DFT results

When the Fe$_2$ZrSi$_2$(103) surface (I4/mmm, tetragonal) (top layer Fe, then Si) is calculated with r2SCAN meta-GGA, the outward shift δz of outer Fe atoms with respect to mid-slab is -0.35 angstrom.
We ran r2SCAN meta-GGA on the (100) surface of K3AuSn4 (Pmmn) (ending in Sn over K3AuSn2) and found that its outward shift δz of outer Sn atoms with respect to mid-slab is -0.09 angstrom.